{"compound": "Mg4ZrZn5", "space_group": "P4/mmm", "system": "(110) surface, 9.1 Å film", "method": "r2SCAN", "mean distance to the closest neighbouring atom [Å]": 2.798, "distance between the top and bottom atomic planes of the slab [Å]": 7.545, "minimum nearest-neighbour distance [Å]": 2.773}
{"compound": "tetragonal CuNpOP", "space_group": "P4/nmm", "system": "(100) facet, 7.4 Å thick film", "method": "PBEsol", "mean distance to the closest neighbouring atom [Å]": 2.214, "distance between the top and bottom atomic planes of the slab [Å]": 5.824, "minimum nearest-neighbour distance [Å]": 2.120}